DFT results

## LiHoP4O12 (C2/c)
DFT (r2SCAN) results
hole mass parallel to the c-axis: 13 m0
mh* (⊥ bc plane): 21 m0
hole effective mass along [010]: 26 m0

## Hf2Ir3Pt3 (Pmmm)
DFT (r2SCAN) results
compression modulus: 277 GPa

## BaLa4Se5 (C2/m)
r²SCAN+rVV10 results
wavelength at the reflectance minimum: 430 nm
reflectance R(λ_dip): 8 %

## L10 MnAl
DFT (r2SCAN) results
elastic constant C11: 228 GPa
elastic constant C12: 21.9 GPa
elastic constant C13: 67.3 GPa
elastic constant C33: 119 GPa
elastic constant C44: 124 GPa
elastic constant C66: 73.5 GPa

## C12H16N2O4S (C2)
r²SCAN+rVV10 results
b-axis electron effective mass: 1.4 m0
me* along c: 1.8 m0
effective electron mass along a*: 13 m0

## MnPd4Cu3 (P4/mmm)
DFT (r2SCAN) results
heat of formation: -0.26 eV per atom

## Ca2Pt5Ga4 (Fmmm)
DFT (r2SCAN) results
imaginary part of the interband dielectric function at 3 eV: 7.4
imaginary part of the interband dielectric function at 5 eV: 6.7

## CoIr (C2/m)
DFT (r2SCAN) results
cell volume per atom: 12.7 Å³ per atom

## TaCu2Zn (P4/mmm)
DFT (r2SCAN) results
EFG tensor eigenvalue Vzz for Ta: 9.71 ×10²¹ V/m²
quadrupole asymmetry parameter for tantalum: 0.00
size of the Ta NMR quadrupolar coupling CQ: 745 MHz
highest Ta NQR frequency: 160 MHz
EFG tensor eigenvalue Vzz for Cu: -0.56 ×10²¹ V/m²
quadrupole asymmetry parameter for copper: 0.00

## ScCd3 (P63/mmc)
DFT (r2SCAN) results
R at λ = 450 nm: 49 %
R at λ = 550 nm: 53 %
R at λ = 633 nm: 58 %
R at λ = 650 nm: 59 %

## Ag5OF4 (I4/m)
DFT (r2SCAN) results
bare plasma frequency ωpl: 1.68 eV
rms electron group velocity at EF: 1.89 ×10⁵ m/s
ρλ: 34.8 ×10⁻¹⁶ Ω m²
minimum plasma energy ħω_p: 0.82 eV
largest principal value of ωp: 2.66 eV
resistivity scaling figure of merit ρλ for the best axis: 13.9 ×10⁻¹⁶ Ω m²

## Cs2Al2GeSi (P4mm)
DFT (r2SCAN) results
real relative permittivity (n² − k²) at 633 nm: 14
imaginary part of the dielectric constant at a wavelength of 633 nm: 6.6

## Ti2At3Cl3 (P-62m)
r²SCAN+rVV10 results
energy above the convex hull: 27 meV per atom
theoretical density: 5.11 g cm⁻³
E_form (SOC): -1.249 eV per atom

## Zr2Ni2Zn3 (C2/m)
DFT (r2SCAN) results
R at λ = 450 nm: 49 %
R at λ = 550 nm: 55 %
R at λ = 633 nm: 58 %
R at λ = 650 nm: 60 %

## ZrNb3Mn8 (Cm)
DFT (r2SCAN) results
compression modulus: 98 GPa

## Cs2CeAcSe4 (P2/m)
r²SCAN+rVV10 shifted to the HSE06 gap results
photon energy hν at the 1 per micron onset of direct absorption: 4.63 eV
theoretical excess of the optical onset over the energy gap: 1.59 eV
photon energy hν at the 10 per micron onset of direct absorption: 4.76 eV
direct contribution to the absorption coefficient at 589 nm: 0.00 per μm
ideal solar conversion efficiency of a 0.5 micron thick PV cell without phonon-assisted absorption: 1.3 %